Calculated properties

With HSE06 on r2SCAN geometries, we obtain for Zr-doped InGaZnO$_4$ (R3m, 25% of In sites substituted, 3.1×10²¹ cm⁻³) (host crystal with unmixed Ga and Zn layers at its undoped r2SCAN lattice constants, regularly spaced neutral dopants, without spin-orbit effects) (remark: this method missed its lab check) a calculated energy gap change of the dopant-free host with an equal number of excess electrons in a homogeneous neutralizing background of -0.244 eV, a blue shift of the absorption edge of the undoped host at the same electron concentration in jellium of 1.878 eV, an optical effective mass for the same electron doping modelled by a uniform neutralising background instead of dopants of 0.610 mₑ and an unscreened plasma frequency of the undoped host with the same number of electrons in a jellium background of 2.63 eV. Calculations on one impact of a neutral 25 eV Ar atom on a-Si$_3$N$_4$ with F and NH (rearranged structure) (incident along the normal, aimed at a point 0.1 Å from the highest Si atom, on a line that passes 0.69 Å from F 0.6 Å above the top and 0.10 Å from Si 0.8 Å below the top, slab at 0 K) with RPBE on r2SCAN geometries (remark: not checked against measurements; one trajectory, not a mean; a learned potential made the glass) yield a net energy change of the relaxed slab plus any departed species at rest, relative to the pristine slab and the free projectile of 3.48 eV. Calculations on the Si-O bond-breaking step in the etching of borosilicate glass by aqueous HF + H$_3$O⁺ (cluster model Si(OH)$_3$-OB(OH)$_2$) (3 additional explicit water molecules, 1 M preassociated etchant, associative pathway) with ωB97M-V/SMD//B3LYP-D4 (remark: this method missed its lab check) yield a relative electronic energy of the pre-reactive complex (separated reactants set to zero) of -47.9 kJ mol⁻¹, an electronic energy of the first transition state (Si–F bond formation with 2 hydrogen transfers) with respect to the isolated reactants of -7.1 kJ mol⁻¹, an E$_{elec}$ rel. to isolated reactants (INT, adduct) of -59.1 kJ mol⁻¹, an electronic energy at the second saddle point (breaking Si···O bond, 2 transfers of H) with the separated reactants taken as zero of -24.2 kJ mol⁻¹ and an E$_{elec}$(PC) rel. to isolated reactants of -73.7 kJ mol⁻¹. With B2GP-PLYP-D3(BJ)//ωB97X-D3(BJ), we obtain for the gas-phase dissociative electron attachment e⁻ + Ni(dmamp)2 → Ni(dmamp)⁻ + dmamp (dmamp: 1-dimethylamino-2-methyl-2-propoxo) (remark: not checked against measurements; the double hybrid and the other functionals disagree; a ground state's spin is unsure; an electronic state is unsure) a thermochemical onset at 0 K of 4.92 eV. Calculations on the vapor-phase oxidative addition (OA) step PtCl2(CO) + CH4 → PtH(CH3)Cl2(CO) with ωB97X-D3(BJ) (remark: a species has a lower, rearranged form) yield a ΔS of reaction at 1 bar and 298 K of -129.6 J/(mol K) and a ZPE contribution to the enthalpy of reaction of 0.0 kJ mol⁻¹. With r2SCAN+rVV10, we obtain for an (100)-oriented 180° domain boundary in polar orthorhombic HfO$_2$, space group Pca2_1 (with the tetragonal pattern kept and the polar layers in register) (remark: not checked against measurements) a calculated E$_g$ (of a single domain, on the supercell's k-mesh) of 4.97 eV, a calculated E$_g$ (with the walls, on the supercell's k-mesh) of 4.82 eV, an E$_{VBM}$ − E$_{VBM}$(single domain) of 0.06 eV and a conduction band minimum relative to that of a single domain of -0.10 eV. Calculations on gaseous GaCl3(C2H4) (name: trichloro(ethylene)gallium) with PBE0-D3(BJ)//ωB97X-D3(BJ) (remark: not checked against measurements) yield a first vertical ionization energy of 10.76 eV, an adiabatic electron affinity E$_{ea}$ of 2.16 eV and an anion vertical detachment energy of 3.43 eV. Calculations on polar orthorhombic ZrO$_2$ (space group 29) with a cation-site Ge fraction of 6.25% (film orientation (111), biaxial strain -2%, alloy model: one Zr$_{30}$Ge$_2$O$_{64}$ SQS, domain state: single, tensor axes: 1 = long axis, 3 = P direction from the fluorite reference) with r²SCAN (remark: not checked against measurements) yield an elastic constant C$_{44}$ of 75 GPa, an elastic constant C$_{55}$ of 41 GPa and an elastic constant C$_{66}$ of 93 GPa. With HSE06 on r2SCAN geometries, we obtain for a Ga atom (bonded to 4 O at 1.81 to 1.95 Å) in low-density non-crystalline InGaZnO$_4$ (mass density 5.24 g/cm³) (quenched, defect-free, sample ID 6) (remark: such values missed their lab check; a learned potential made the glass) a gallium-71 quadrupolar coupling C_Q of 24.5 MHz. Calculations on an isolated pair of neutral Co and Zr atoms (lowest electronic state found, relative to the separate atoms) with scalar-relativistic r2SCAN (remark: not checked against measurements; r2SCAN's free Co atom has a configuration that isn't the lowest in CCSD(T); r2SCAN's free Zr atom has a configuration that isn't the lowest in CCSD(T)) yield an interaction energy at a separation of 0.9 Å of 165.8 eV, an interaction energy at a separation of 1 Å of 96.29 eV, an interaction energy at a separation of 1.1 Å of 55.87 eV, an interaction energy at a separation of 1.2 Å of 31.49 eV, an interaction energy at a separation of 1.3 Å of 16.71 eV and an interaction energy at a separation of 1.4 Å of 7.859 eV. With CCSD(T)//ωB97X-D3(BJ), we obtain for the gas-phase dissociative ionization e⁻ + SiMeCl3 → SiCl3 + CH3⁺ + 2 e⁻ (remark: not checked against measurements) a thermochemical onset at 0 K of 13.83 eV. Calculations on N on Si's site in CoSi (P213) with r²SCAN yield a ΔV$_{rel}$, 216-site supercell of 1.1 Å^3, a shortest defect–Co distance of 1.84 Å, an off-center displacement of the N defect atom of 0.59 Å and a net atomic charge of the N defect atom from Bader analysis of -0.91 e. Calculations on carbon hopping between interstitial positions in Ti$_2$N (P4$_2$/mnm) (at rest C takes a site of N and pushes that atom out, at the highest saddle for diffusion along [001], C next to 4 Ti) with r²SCAN (remark: rough, from a coarse k-mesh) yield a relaxation volume of 4.0 Å^3. With r2SCAN+rVV10, we obtain for the band of the Si-O stretch of OH bonded to Si (mixed with the motion of the slab's own bonds; one mode per cell) on OH–Si(111) with one OH on every atop site (supercell cross-section 1.2 nm²) (remark: not checked against measurements; this method's intensities are noisy on Si and Ge, and weak ones by twofold or more; an idealized termination) an IR intensity per cell with the field normal to the surface of 350 km/mol. With transition-state theory on rev-vdW-DF2//r2SCAN+rVV10, we obtain for the reaction SiMe3(NMe2) → C5H14NSi* + H* (by C-H scission; SiMe3(NMe2) = (dimethylamino)trimethylsilane) on bare copper(110) (1.08 nm² supercell, gas pressure 10 Pa) (remark: this method missed its lab check on sticking probabilities; assumes that the H is carried off) a log10 of the site-normalized net reaction rate in s⁻¹ at 150 °C, with competing channels neglected of -2.5, a log10 of the site-normalized net reaction rate in s⁻¹ at 250 °C, with competing channels neglected of -2.4, a log10 of the site-normalized net reaction rate in s⁻¹ at 350 °C, with competing channels neglected of -2.3 and a log10 of the site-normalized net reaction rate in s⁻¹ at 450 °C, with competing channels neglected of -2.2. With HSE06//r2SCAN+rVV10, we obtain for a restructured, hydroxylated h-La$_2$O$_3$(0001) surface bearing OH, after OH-to-Br exchange at 7.5 sites per nm² (1.20 nm^2 surface supercell) (remark: a rebuilt layer, which a real surface needn't reach) a valence band maximum of the slab's upper half relative to vacuum of -7.21 eV and an E$_{LUMO}$ − E$_{vac}$ for the upper half of the slab of -2.03 eV. With PBEsol on r2SCAN geometries, we obtain for the model's 36 N atoms bonded to six Ti in the electrode in a stack of TiN(001)/HfO$_2$(010)/TiN(001) heterostructure with HfO$_2$ in the monoclinic phase (remark: atoms' shifts narrowly missed their lab check; one small model of the interface; the stack has a lower, rebuilt form) a mean initial-state N 1s CLS relative to the average BE in the electrode interior of 0.07 eV, a lowest N 1s binding energy shift in the initial-state approximation, relative to the average binding energy in the electrode interior of -0.05 eV and a highest N 1s binding energy shift without final-state screening, with zero at the mean line in the electrode interior of 0.20 eV. Calculations on the reaction O-H* + Hf(NO3)4 → O-Hf(NO3)3* + HNO3 at a full inhibitor layer of (dimethylamino)trimethylsilane (bound by SiMe3(NMe2) + H* → SiC3H9* + C2H7N; 2.8 per nm²), less one molecule per cell, on amorphous SiO$_2$ with 4.1×10¹⁴ OH/cm² (1.45 nm² supercell, gas pressure 10 Pa) with transition-state theory on r2SCAN+rVV10 (remark: not checked against measurements; one patch of a glass that a learned potential made; the slab has a lower form; with estimated vibrations) yield an Arrhenius activation energy E$_a$ with the adsorbed state as initial state, T = 250 °C of 0.33 eV, a log10 A (s⁻¹), reaction from the adsorbed state, 250 °C of 13.1, a base-10 logarithm of the unimolecular rate constant from the adsorbed state in s⁻¹ at 250 °C of 10.0, a decadic logarithm of the reverse reaction rate constant, k in s⁻¹, at 250 °C of 12.6, a k$_B$ T² d ln k$_{des}$/dT for the gaseous product at 250 °C of 0.82 eV and a log10 of the pre-exponential factor for product desorption in s⁻¹ at 250 °C of 18.0. Calculations on Sb on Al's site at the coherent twin boundary on (111) in Al (Fm$\bar{3}$m) with r2SCAN (VASP) (remark: this method missed its lab check) yield a Δγ per 1% of sites (dilute random solution estimate) of -3.7 mJ/m². With rev-vdW-DF2//r2SCAN+rVV10, we obtain for the reaction [C2H5O]* + Hf(NMe2)4 → NMe2* + [C2H5O]Hf(NMe2)3 (Hf(NMe2)4 = tetrakis(dimethylamido)hafnium) at a full inhibitor layer of ethanol (bound by EtOH + OH* → C2H5O* + H2O; 5.4 per nm²), less one molecule per cell, on amorphous Al$_2$O$_3$ with 7.2×10¹⁴ OH/cm² (simulation cell cross-section 1.11 nm²) (remark: not checked against measurements; one patch of a glass that a learned potential made; the slab has a lower form) a ΔE$_{rxn}$ (separated reactants → adsorbed products) of -0.61 eV. Calculations on an O atom (bonded to 2 In and 1 Ga; 3.70 Å from the defect) at an O vacancy holding one H (charge +1; as H on metal; the missing O was bonded to 2 In and 2 Zn; nearest metals In at 2.0 Å, Zn at 2.2 Å, In at 2.3 Å, Zn at 2.6 Å and In at 3.4 Å) in amorphous In-Ga-Zn oxide (In:Ga:Zn = 4:2:3) with r²SCAN (remark: such values missed their lab check; a learned potential made the glass) yield a ¹⁷O quadrupole coupling C_Q (eQV_zz/h) of -3.76 MHz and an EFG asymmetry parameter η of 0.87. With r²SCAN, we obtain for a free-standing 0.84 nm thick (001) film of NiSi (Pnma) (12 atomic planes, both sides ending in Si 0.59 Å above the adjacent Ni plane as cut, ordered N overlayer adsorbed on the upper side at 5.9 atoms nm⁻², current in the [010] direction at 300 K) (remark: not checked against measurements) a ballistic Landauer conductance per unit width at μ − E$_F$ = -0.2 eV of 6.82 G₀/nm, a ballistic Landauer conductance per unit width at μ − E$_F$ = -0.1 eV of 7.13 G₀/nm, a ballistic Landauer conductance per unit width at μ − E$_F$ = +0.1 eV of 6.82 G₀/nm and a ballistic Landauer conductance per unit width at μ − E$_F$ = +0.2 eV of 6.83 G₀/nm. With rev-vdW-DF2, we obtain for CCO on O-precovered Mo(110) (10.7 O/nm²) (cell cross-section 1.12 nm^2) (remark: the layer has a lower arrangement that the search missed) a net charge of the adsorbed species by Bader analysis of -0.76 e, an adsorbate-induced work function change of 0.17 eV and a wavenumber of the stiffest harmonic adsorbate mode of 2111 cm⁻¹. Calculations on an N atom (bonded to 2 C and Si; one of 3 alike) of intact adsorbed SiH(NMe2)3 on clean (111) surface of iridium (surface coverage 0.98 nm⁻²) with r2SCAN+rVV10 (remark: at best metastable, as a reacted form is lower) yield a bonded N–C distance of 1.45 Å, a bonded N–Si distance of 1.69 Å and a height along the surface normal, measured from the adsorbate-free slab's topmost heavy atom of 3.8 Å. Calculations on perovskite-structured SrTiO$_3$ (epitaxial (111) film, -1% in-plane biaxial strain, C2/c symmetry, axes a$_{pc}$ ≤ b$_{pc}$ ≤ c$_{pc}$) with PBEsol on r2SCAN+rVV10 geometries (remark: not checked against measurements; its symmetry isn't settled) yield an average BEC of O along a of -3.27 e, an average Born dynamical charge of O along b of -3.27 e and an average Born effective charge of O along the c axis of -3.28 e. Calculations on PH2 adsorbed on Si-terminated hexagonal MoSi2(10-11) with optB88-vdW//rev-vdW-DF2 (remark: the same calculation in rev-vdW-DF2 missed its lab check; the surface itself rearranges) yield an E$_{form}$ using PH$_3$ gas and H$_2$ gas as references of -1.44 eV. Calculations on cleavage of hydrogen from surface-bound AlH(CH$_3$)$_2$Br, with Al(CH$_3$)$_2$Br and H both staying adsorbed, on Al$_3$Ti(110) terminated by aluminum with r2SCAN+rVV10//rev-vdW-DF2 (remark: the same calculation in rev-vdW-DF2 missed its lab check; the top lies below the separated reactants or products) yield a forward barrier E$_a$,fwd, referenced to the adsorbed reactant of 0.06 eV. Calculations on diamond(100)(2×1) + 1.0 O/nm², adsorbed on the bare symmetric-dimer surface (1.01 nm^2 surface supercell) with HSE06//r2SCAN+rVV10 (remark: r2SCAN+rVV10 missed its lab check on level shifts; r2SCAN+rVV10's magnetism here may be an artefact) yield a change in vacuum level on surface modification, aligned to the potential in the slab interior of 0.13 eV. With harmonic transition-state theory on RPBE//rev-vdW-DF2, we obtain for cleavage of fluorine from surface-bound SiClF$_3$, with SiClF$_2$ and F both staying adsorbed, on CoSi$_2$(111) terminated by silicon (remark: the reactant is unbound in this method, so this means little) a base-10 logarithm of the forward reaction rate constant in s⁻¹ at 200 °C of -2.2, a base-10 logarithm of the forward reaction rate constant in s⁻¹ at 300 °C of 0.3 and a base-10 logarithm of the forward reaction rate constant in s⁻¹ at 400 °C of 2.0. Calculations on tetragonal (P42/nmc) Hf0.5Zr0.5O2 with Gd on 12.5% of the cation sites and compensating vacancies on 3.12% of the O sites (clamped to the polar phase's (001) plane at 0% biaxial strain, in its own lowest orientation, one quasi-random Hf14Zr14Gd4O62 cell) with PBEsol (remark: not checked against measurements; the tetragonal cell is distorted, and is tetragonal only on average; 4f levels left out) yield a calculated E$_g$ (counting any defect levels) of 3.80 eV. Calculations on an O atom (bonded to 4 In at 2.10 to 2.38 Å) in a-In-Zn-O (cation ratio In:Zn = 5:1) (quenched, defect-free, sample ID 1) with HSE06 on r2SCAN geometries (remark: such values missed their lab check; a learned potential made the glass) yield a ¹⁷O quadrupole coupling C_Q (eQV_zz/h) of 2.17 MHz. With transition-state theory on r2SCAN-D4//PBE0-D3(BJ), we obtain for the gas-phase reaction Si(nPr)(NMe2)3 → SiH(NMe2)3 + propene (remark: not checked against measurements) a log10[k∞(200 °C)/s⁻¹] of -23.3, a log10[k∞(300 °C)/s⁻¹] of -17.0 and a log10[k∞(400 °C)/s⁻¹] of -12.5.